Within DFT-HSE06, the P_{Si}-Ti_{Hf} complex in hafnon (hafnium silicate) (charge 0, spin 1/2, about C2v symmetry, nucleus: O with 1 P at 1.52 Å, 1 Hf at 2.16 Å and 1 Ti at 2.62 Å, 2.62 Å from the atom with the most spin, mean of 2 alike) is found to have an isotropic part of the ¹⁷O hyperfine tensor of -12.3 MHz, an anisotropic part b of the ¹⁷O hyperfine interaction (A∥ = a_iso + 2b) of -1.33 MHz, a ¹⁷O quadrupole coupling constant of -5.95 MHz, a nuclear quadrupole coupling asymmetry η of 0.00, a Voronoi spin population of the atom of 0.010 electrons and a l = 0 projected spin population in the atom's PAW sphere of 0.001 electrons.
Within DD-PBE0 on HSE06 geometries, Al on Zr's site next to a vacancy of O in monoclinic ZrO2 (P21/c) (charge +2, spin 1/2, on the O site with 3 Zr at a mean 2.09 Å, about C1 symmetry, nucleus: O with 1 Al at 1.85 Å and 2 Zr at 2.09 to 2.20 Å, 2.38 Å from the atom with the most spin) is found to have an isotropic part of the ¹⁷O hyperfine tensor of -33.4 MHz, an anisotropic part b of the ¹⁷O hyperfine interaction (A∥ = a_iso + 2b) of -21.0 MHz, a ¹⁷O quadrupole coupling constant of -2.60 MHz and a Voronoi spin population of the atom of 0.125 electrons.
Within DD-PBE0 on HSE06 geometries, Br_{O} in monoclinic hafnia (charge 0, spin 1/2, on the O site with 3 Hf at a mean 2.08 Å, about C1 symmetry, nucleus: O with 4 Hf at 2.08 to 2.29 Å, 2.08 Å from the atom with the most spin) is found to have an isotropic part of the ¹⁷O hyperfine tensor of 0.68 MHz, an anisotropic part b of the ¹⁷O hyperfine interaction (A∥ = a_iso + 2b) of -7.05 MHz, a ¹⁷O quadrupole coupling constant of -0.50 MHz and a Voronoi spin population of the atom of 0.079 electrons.
Within PBEsol on HSE06 geometries, Mn on Al's site in α-Al2O3 (R-3c) (charge -1, spin 5/2, about C3 symmetry, nucleus: O with 3 Al at 1.80 to 1.92 Å and 1 Mn at 1.99 Å, 1.99 Å from the atom with the most spin, mean of 3 alike) is found to have an isotropic part of the ¹⁷O hyperfine tensor of -6.27 MHz, an anisotropic part b of the ¹⁷O hyperfine interaction (A∥ = a_iso + 2b) of -1.29 MHz, a ¹⁷O quadrupole coupling constant of 1.94 MHz and a Voronoi spin population of the atom of 0.091 electrons.